Calculated properties

With PBEsol+DMFT, we obtain for Ti2NbMoSe8 in Cm a largest lasting magnetic moment of any d shell in the paramagnetic regime of 0.354 μ_B, a maximum instantaneous local moment of a d shell of 1.810 μ_B and a quasiparticle mass enhancement of 1.216.

With r²SCAN, we obtain for ordered Y3Ru2Zn0.5Cd0.5 in P4/mmm (uniaxial strain ε = -1.5% along [001]) a D(E) averaged from about 0.4 eV below to about 0.4 eV above EF of 0.602 states/eV per atom and a uniaxial stress (tension positive) of -1.108 GPa.

Calculations on PbTl2Se2O8 in R-3m with SevenNet-0 (machine-learned potential) (remark: without LO-TO splitting) yield a top zone-centre optical mode of 828 cm^-1.

Calculations on C5As4 in R3c (pressure: 6 GPa) with r²SCAN+rVV10 yield an average volume per atom of 12.7 Å^3/atom.

Calculations on Ag3CuBr8 in R-3m (pressure: 2 GPa) with r²SCAN yield a D(E) averaged from about 0.4 eV below to about 0.4 eV above EF of 0.807 states/eV per atom.

Calculations on TiSn4C5 in P3m1 with PET-OMat-S (machine-learned potential) yield an elastic constant C44 of 55.51 GPa, a Poisson's ratio νH in the Hill approximation of 0.260, a longitudinal sound speed in the polycrystalline material of 6.074 km/s, a speed of sound (shear waves, polycrystal) of 3.461 km/s and a Debye temperature (elastic) of 456.6 K.

Calculations on CoB in I41/amd with mBEEF yield a D(E) averaged from about 0.2 eV below to about 0.2 eV above EF of 0.580 states/eV per atom.

With HSE06+D3(BJ), we obtain for C4Br4S3 in P-1 an E_f of 0.07 eV/atom.